First-principles data

[r2SCAN+rVV10] amorphous HfO2 film surface with an areal OH density of 6.7/nm², reaction O-H* + HfCp(NMe2)3 → O-Hf(C5H5)(NMe2)2* + HNMe2 (HfCp(NMe2)3 = (cyclopentadienyl)tris(dimethylamido)hafnium) at a full inhibitor layer of methanesulfonic acid (bound by MeSO3H + OH* → CH3SO3* + H2O; 4.2 per nm²), less one molecule per cell,, lateral cell area: 1.19 nm² (remark: a spectator ligand has slipped on or left its metal; an unconfirmed saddle; one patch of a glass that a learned potential made; the reference layer relaxed to a lower form): Bader net atomic charge of the reacting H at the saddle point = 0.46 e, Bader net atomic charge of the reacting Hf at the saddle point = 2.50 e, Bader net atomic charge of the reacting N at the saddle point = -1.16 e
[r2SCAN+rVV10] amorphous Si3N4 with surface densities of 4.3 NH2 and 4.3 NH per nm², reaction N-H* + Hf(NMe2)4 → N-Hf(NMe2)3* + HNMe2 (Hf(NMe2)4 = tetrakis(dimethylamido)hafnium) at a full inhibitor layer of dichlorodimethylsilane (bound by SiMe2Cl2 + H* → SiC2H6Cl* + HCl; 2.6 per nm²), less one molecule per cell,, lateral cell area: 1.16 nm² (remark: one patch of a glass that a learned potential made; the slab has a lower form): Bader net atomic charge of the reacting H at the saddle point = 0.46 e, Bader net atomic charge of the reacting Hf at the saddle point = 2.47 e
[r2SCAN+rVV10] amorphous SiO2 film surface with an areal OH density of 4.1/nm², reaction [C7H17NO2Si]H* + Hf(NMe2)4 → [C7H17NO2Si]Hf(NMe2)3* + HNMe2 (Hf(NMe2)4 = tetrakis(dimethylamido)hafnium) at a full inhibitor layer of (3-aminopropyl)triethoxysilane (bound by APTES + H* → SiC7H18NO2* + C2H6O; 1.4 per nm²), lateral cell area: 1.45 nm² (remark: one patch of a glass that a learned potential made; the slab has a lower form): Bader net atomic charge of the reacting H at the saddle point = 0.48 e, Bader net atomic charge of the reacting Hf at the saddle point = 2.46 e
[r2SCAN+rVV10] uncovered Ru(0001) surface, reaction C5H5* → C5H4* + H* (ligand's decomposition on a metal; following CpH → C5H5* + H), 1.01 nm² slab cell: Bader net atomic charge on the reacting H atom, transition state = -0.04 e